Calculated properties

1. hydrogen interstitial close to the amorphous Al2O3/amorphous SiO2 interface, within amorphous Al2O3, 2.5 Å off interface 2, attached to 1 O in charge state q = +1, to 2 Al in charge state q = -1: DFT-HSE06 (remark: one site in one model; its depth differs with its charge) net spin moment, q = +1 0.00 μ_B, d(H–O), shortest bond of the H atom, q = +1 0.969 angstrom, IAO charge of the H atom, charge state +1 0.40 e
2. C15 Al2Sc, single-crystalline, (001) top surface, I ∥ [110], specularity parameter p = 0 at all surfaces: r2SCAN + a Boltzmann size-effect model (remark: not checked against measurements; its bulk resistivity comes from a calculation that missed its lab check) resistivity at 295 K for a film thickness of 5 nm 27.3 micro-ohm cm, resistivity at 295 K for a film thickness of 10 nm 22.0 micro-ohm cm, resistivity at 295 K for a film thickness of 20 nm 18.9 micro-ohm cm
3. amorphous HfO2 substrate with 6.7 OH sites per square nanometer bearing the surface-bound MoOCl3 and Cl fragments of a dissociated MoOCl4 molecule, H2 adsorbed, in-plane cell area 1.19 nm²: transition-state theory on ωB97M-V//r2SCAN+rVV10 (remark: not checked against measurements; one patch of a glass that a learned potential made; the precursor's own reaction is doubtful; the reference surface relaxed to a lower form) log10(k_des/s⁻¹) for molecular desorption at 150 °C 11.9, log10(k_des/s⁻¹) for molecular desorption at 250 °C 11.8, log10(k_des/s⁻¹) for molecular desorption at 350 °C 11.7, log10(k_des/s⁻¹) for molecular desorption at 450 °C 11.6
4. loss of one H atom from adsorbed CH3CH(CH2)NC(CH2)N to the Ni/Si-terminated NiSi(111) surface, leaving CH3C(CH2)NC(CH2)N* and H*: RPBE//rev-vdW-DF2 (remark: a much lower path may exist) barrier height from the adsorbed reactant to the transition state 1.21 eV
5. gas-phase reaction SbH2(NHMe) → SbH2 + NHMe: r2SCAN-D4//PBE0-D3(BJ) (remark: not checked against measurements) enthalpy of bond dissociation at 298 K 207.7 kJ/mol
6. multilayer WSe2 (N = 4) in the AbA–CaC–AbA–BaB stacking arrangement, stacking order: bottom → top, anions: uppercase: rev-vdW-DF2 (remark: not checked against measurements) VB edge position relative to E_vac on the upper side -5.123 eV, conduction band edge E_c relative to the vacuum level on the upper side -4.033 eV
7. interfacial C in the Mo(110)/Ti-TiN(111) coincidence interface (Ti-terminated TiN), 1 solute per 0.98 nm², 14:13 surface unit cell match, twist angle 0.8°, TiN strain 0.2% and -2.7%: DFT-PBEsol (remark: the same calculation in r2SCAN missed its lab check; an idealized interface, with no sites tried inside the TiN) change in ideal work of separation per segregant atom, Rice-Wang thermodynamic model, segregant on the TiN fracture surface (negative if embrittling) 0.92 eV
8. pair of neutral O and Sr atoms in vacuum, lowest-energy electronic solution found, vs. two non-interacting atoms: scalar-relativistic MP2 (remark: not checked against measurements) two-body interaction energy at 1 Å separation 42.29 eV, two-body interaction energy at 1.1 Å separation 23.99 eV, two-body interaction energy at 1.2 Å separation 13.11 eV, two-body interaction energy at 1.3 Å separation 6.365 eV, two-body interaction energy at 1.4 Å separation 1.985 eV, two-body interaction energy at 1.5 Å separation -0.909 eV
9. alpha-quartz SiO2 [P3221], Ga on Si's site next to interstitial H, net spin 1 μB at charge +1 and 0 μB at charge 0: DFT-HSE06 (remark: such values missed their lab check) ħΩ (charge +1, +1/0 configuration coordinate) 33 meV, lattice relaxation energy in charge state 0, starting from the relaxed structure of charge state +1 1.40 eV, Huang–Rhys factor in charge state 0, starting from the geometry of charge state +1 26, ħΩ (charge 0, +1/0 configuration coordinate) 46 meV, PL FWHM (0 K, electron capture, initial charge +1) 0.71 eV
10. a-Ga-Zn-O (Ga:Zn = 2:1) containing an O_i defect, site forming a peroxide in charge state 0, one O bonded to Ga (1.89 Å) and Zn (2.22 Å), the other to Ga (1.86 Å) and Zn (2.05 Å): HSE06 (relaxed in HSE06) (remark: a learned potential made the glass; not checked against measurements, and a related check on crystals missed; one site in one model) effective correlation energy U -0.62 eV
11. gas-phase electron-impact dissociative ionization e + BCl3(OH2) → BCl3⁺ + H2O + 2e: CCSD(T)//ωB97X-D3(BJ) (remark: not checked against measurements) reaction threshold energy from thermochemistry at 0 K 11.74 eV
12. interstitial O in a non-crystalline In-Ga-Zn mixed oxide (In:Ga:Zn = 3:2:1 by moles of metal), site hosting a peroxo group at defect charge 0, one O bound to two In (2.13, 2.27 Å) and the other to three In (2.23, 2.25, 2.34 Å): DD-PBE0 (remark: a learned potential made the glass; not checked against measurements, and a related check on crystals missed; a single hole may be bound too weakly; one site in one model) effective correlation energy U -0.70 eV